Simulation summary

Formula, Case, Functional, Remark, Result
Ni(PF3)2 on Al/Ni-terminated NiAl(110), -, RPBE//rev-vdW-DF2, the same calculation in rev-vdW-DF2 missed its lab check, "E_f (vs. Ni(s), HF(g), PH3(g), H2(g)) -2.91 eV"
Mo(C6H6) adsorbed on Mo(110) with an O precoverage of 10.7 nm⁻², 1.12 nm² cell, rev-vdW-DF2, this method missed its lab check on clean surfaces; the layer has a lower arrangement that the search missed, formation energy w.r.t. Mo(s) + CH4(g) + H2(g) 5.61 eV
N on O's site in amorphous In2O3, "at an O site originally bonded to In at 2.12 Å, In at 2.15 Å, In at 2.17 Å, In at 2.47 Å, Fermi level at the conduction band minimum, against ½N2 and ½O2", HISS, "a learned potential made the glass; not checked against measurements, and a related check on crystals missed; a single hole may be bound too weakly; one site in one model", formation energy of the defect in the 0 charge state 4.66 eV
Ta(HCl)NCl3 adsorbed on N-terminated ε-TaN(10-11), -, r2SCAN+rVV10//rev-vdW-DF2, "the same calculation in rev-vdW-DF2 missed its lab check; some starts fell apart, so it may be short-lived", "E_f (vs. Ta(s), HCl(g), NH3(g), H2(g)) -7.83 eV"